Computed values

polar o-Hf$_{0.5}$Zr$_{0.5}$O$_2$ with 3.12% of the cations replaced by Ba and 1.56% of the O sites left vacant as compensation, stress-free, one quasi-random Zr16Hf15BaO63 cell, uniform polarization reversal with oxygen crossing the cation planes, through Pbcm; HSE06 on r2SCAN+rVV10 geometries; calculated bandgap (at the transition state) 5.12 eV
adsorbed layer of Br atoms on Si-terminated TaSi$_2$(10$\bar{1}$2), 1.53 nm² cell; rev-vdW-DF2; work function at a coverage of 5.2 per nm² 4.86 eV; mean Bader partial charge summed over each adsorbate, at 5.2 adsorbates per square nanometer -0.58 e; work function at a coverage of 6.5 per nm² 5.16 eV; mean Bader partial charge summed over each adsorbate, at 6.5 adsorbates per square nanometer -0.57 e
amorphous indium gallium zinc oxide with an atomic ratio of In:Ga:Zn = 3:1:2, In atom (bonded to 6 O at 2.07 to 2.55 Å), defect-free, quenched sample 1; HSE06 on r2SCAN geometries (remark: such values missed their lab check, which had only other elements; a learned potential made the glass); ¹¹⁵In NQCC (C_Q) -356 MHz
t-ZrO$_2$ (space group P42/nmc) with uncompensated vacancies on 3.12% of the O sublattice, clamped to the polar phase's (111) plane at -2% biaxial strain, in its own lowest orientation, Zr32O62 cell; r2SCAN+rVV10 (remark: not checked against measurements); min(a$_{pc}$, b$_{pc}$, c$_{pc}$) 5.075 Å; intermediate edge length of the pseudocubic cell 5.092 Å; longest edge of the pseudocubic cell 5.176 Å
polar Pca2₁ phase of ZrO$_2$ with 12.5 cat.% Y and 12.5 cat.% Ta, stress-free, one quasi-random Zr24Y4Ta4O64 cell, lowest unconstrained path found for polarization reversal in 32 formula units; HSE06 on r2SCAN+rVV10 geometries (remark: not checked against measurements); energy barrier for polarization reversal 14.3 meV per formula unit
all-amorphous SiO$_2$-on-InGaZnO$_4$ stack, O vacancy with added 2 H (charge +2; 1.0 Å into the amorphous SiO2 from the interface; nearest its centre are H at 1.3 Å, Si at 1.6 Å and O at 1.8 Å) in a stack; PBEsol on HSE06 geometries (remark: atoms' shifts narrowly missed their lab check; one small model of the interface; includes a wider rearrangement of the stack); initial-state O 1s XPS shift produced by the defect at a single atomic site 4.7 Å from its center 0.14 eV
HI adspecies on the Si termination of Mo$_3$Si(110); optB88-vdW//rev-vdW-DF2 (remark: the same calculation in rev-vdW-DF2 missed its lab check on binding energies; some starts fell apart, so it may be short-lived); harmonic Gibbs free energy of adsorption at 10 Pa and 200 °C 0.53 eV; harmonic Gibbs free energy of adsorption at 10 Pa and 300 °C 0.75 eV; harmonic Gibbs free energy of adsorption at 10 Pa and 400 °C 0.96 eV
isolated neutral Ca–Nb atom pair, lowest electronic state found, relative to the separate atoms; scalar-relativistic r2SCAN (remark: not checked against measurements); interaction energy ΔE$_{int}$ at 0.25 Å 8723.7 eV; interaction energy ΔE$_{int}$ at 0.3 Å 5767.9 eV; interaction energy ΔE$_{int}$ at 0.35 Å 3998.0 eV; interaction energy ΔE$_{int}$ at 0.4 Å 2759.3 eV; interaction energy ΔE$_{int}$ at 0.45 Å 1970.1 eV; interaction energy ΔE$_{int}$ at 0.5 Å 1453.2 eV
bond scission of adsorbed CH$_2$CHCHCCH$_2$ that gives CH$_2$CCHCCH$_2$* and H* on molybdenum (111); rev-vdW-DF2 (remark: not checked against measurements); Δ$_r$E for separately adsorbed species -0.22 eV
α-cristobalite SiO$_2$(101) with 4.9 single Si-OH groups per nm², etch step (*O)3Si(OH) + COF2(g) → (*O)3SiF + COF(OH)(g) (COF2 replacing OH), 1.63 nm² cell; transition-state theory on HSE06-D3(BJ)//r2SCAN+rVV10 (remark: r2SCAN+rVV10 missed its lab check on barriers); log10 of the pseudo-first-order rate constant in s⁻¹ per free site, from the gas at 1 Torr and 25 °C -15.5; log10 of the pseudo-first-order rate constant in s⁻¹ per free site, from the gas at 1 Torr and 250 °C -8.9; log10 of the pseudo-first-order rate constant in s⁻¹ per free site, from the gas at 1 Torr and 600 °C -5.2; common logarithm of the elementary-step rate constant in s⁻¹ at 25 °C, referenced to the adsorbed state -10.2; common logarithm of the elementary-step rate constant in s⁻¹ at 250 °C, referenced to the adsorbed state -1.2; common logarithm of the elementary-step rate constant in s⁻¹ at 600 °C, referenced to the adsorbed state 3.5
wurtzite AlN doped with 29.2% Sc on the cation sites, stress-free, one quasi-random Al34Sc14N48 cell; HSE06; a lattice parameter 3.240 Å; c 5.003 Å
amorphous oxide of Ga and Zn in the atomic ratio 1:1, Ga atom (with a share of the trapped electrons; neighbours O at 1.87, 1.90 and 1.94 Å; nearest metal Ga at 2.38 Å; 2.24 Å from the defect) at interstitial H (charge -1; as a hydroxyl; nearest metals Ga at 2.2 Å, Ga at 2.4 Å, Zn at 2.4 Å, Zn at 2.6 Å and Zn at 2.7 Å); r2SCAN ΔSCF (remark: not checked against measurements; a learned potential made the glass; metals trap two of the electrons, and in HSE06 such forms are almost never as stable as charge +1; includes a lasting rearrangement of the glass; without the cell's charged background, about 0.2 eV higher per unit of positive charge); Ga 2p core-level binding energy shift relative to the Ga average in the defect-free film -0.19 eV
thermal ALD of RhSi on Si-terminated MnP-type RhSi(011) (axes b < a < c) from Rh(C2H4)2Cp, then SiH3Cl, doses: 10 Pa for 2 s then 100 Pa for 10 s, with 5 s purges; a mean-field microkinetic model on RPBE//rev-vdW-DF2 (worse than guessing on published processes) (remark: this model missed its lab check; the model has no sink for the precursor's carbon, so any that stays limits growth; some by-products' volatility is assumed; no growth of RhSi; that may be false, as this functional puts deposition too far uphill); net Rh loading per cycle at T = 100 °C 0.00 atoms/nm²; net Si loading per cycle at T = 100 °C 0.00 atoms/nm²; net Rh loading per cycle at T = 300 °C 0.00 atoms/nm²; net Si loading per cycle at T = 300 °C 0.00 atoms/nm²; net Rh loading per cycle at T = 400 °C 0.00 atoms/nm²; net Si loading per cycle at T = 400 °C 0.00 atoms/nm²
clean Si(001)-2×1, gain peak (mostly the antisymmetric stretch of H bonded to two Si) in the infrared difference spectrum (after less before, reacting groups only, field normal to the surface, 20 cm-1 line width) of the step Si2H6(g) → Si2H5* + H* (at the two atoms of one dimer (bare Si and bare Ge)), 2.4 nm² cell; r2SCAN+rVV10 (remark: the product may have lower forms); harmonic normal-mode frequency 1788 1/cm
amorphous In-Ga oxide (In:Ga = 3:1), O atom (bonded to 1 In and 2 Ga; 3.98 Å from the defect) at interstitial H (charge -1; as H on metal; nearest metals In at 1.8 Å, In at 1.9 Å, Ga at 2.8 Å, Ga at 3.0 Å and Ga at 3.7 Å); HSE06 on r2SCAN geometries (remark: such values missed their lab check; a learned potential made the glass; usually not the lowest form at this charge); ¹⁷O C_Q -5.25 MHz
cyclo[CH$_2$CH$_2$CH$_2$CH$_2$CH$_2$]* → cyclo[CH$_2$CH$_2$CH$_2$CH$_2$CH]* + H* on Al/Ni-terminated NiAl(110); RPBE//rev-vdW-DF2 (remark: not checked against measurements); Δ$_r$E for separately adsorbed species 1.05 eV
the gas-phase dissociative ionization e⁻ + SnMeF2 → SnF2⁺ + CH3 + 2 e⁻; PBE0-D3(BJ)//ωB97X-D3(BJ) (remark: not checked against measurements); thermodynamic threshold energy at 0 K 11.76 eV
the gas-phase dissociative electron attachment e⁻ + InH3(AsH3) → InH2(AsH3)⁻ + H; r2SCAN-D4//ωB97X-D3(BJ) (remark: not checked against measurements); thermodynamic threshold energy at 0 K 1.69 eV
C$_2$H$_2$* dissociation to CHC* + H* on the CoSi(100) surface exposing both Co and Si; RPBE//rev-vdW-DF2; E$_{TS}$ − E$_{IS}$, with the adsorbed reactant as initial state 0.97 eV; apparent activation energy relative to the gas-phase reactant -0.37 eV
4H-silicon carbide [#186], O substitutional on C ($\mathrm{O_{C}}$), 4H polytype, charge +1, spin 1/2, on the hexagonal site of C, about Cs symmetry, nucleus: Si with 4 C at 1.87 to 1.89 Å, 2.89 Å from the atom with the most spin; PBEsol on HSE06 geometries; atomic spin population (Voronoi partitioning) 0.026 electrons
amorphous indium gallium zinc oxide with an atomic ratio of In:Ga:Zn = 1:3:2, Ga atom (bonded to 4 O; to 5 O without the defect; 2.20 Å from the defect) at an O vacancy holding one H (charge -1; as H on metal; the missing O was bonded to 3 Ga and 1 Zn; nearest metals Ga at 2.0 Å, Ga at 2.2 Å, Ga at 2.4 Å, Zn at 2.4 Å and Ga at 3.0 Å); r2SCAN (remark: such values missed their lab check; a learned potential made the glass; it may ionize in a larger cell; metals trap two of the electrons, and in HSE06 such forms are almost never as stable as charge +1; includes a lasting rearrangement of the glass); NQCC C_Q for Ga-71 15.2 MHz; EFG asymmetry parameter η 0.38
O adsorbed on clean Al(100), coverage 6.3 nm⁻², 1.27 nm² cell; r2SCAN+rVV10 (remark: a rebuilt layer, which a real surface needn't reach; from a provisional projection); initial mean ICOHP of intact Al–Al backbonds, surface Al later bonded to 1 added O -2.06 eV; average back-bond ICOHP to Al after surface modification (unbroken bonds, surface Al with 1 added O) -1.62 eV
tungstenite (tungsten disulfide) [#194], interstitial C ($\mathrm{C_{i}}$); HSE06 (remark: a lower state may be missing; this method missed its lab check on levels); luminescence band width at 300 K for capture of an electron by the defect with charge 0 0.40 eV
bulk tetragonal (P4mm) BaTiO3, stress-free; r2SCAN+rVV10 (remark: not checked against measurements); calculated bandgap 2.23 eV